* bixbyite Dy<sub>2</sub>O<sub>3</sub>, F replacing O: HSE06 distance from the F atom to its nearest neighbour, Dy (charge +1) 2.34 Å, displacement of the F atom from the lattice site (charge +1) 0.05 Å, distance from the F atom to its nearest neighbour, Dy (charge 0) 2.33 Å, displacement of the F atom from the lattice site (charge 0) 0.07 Å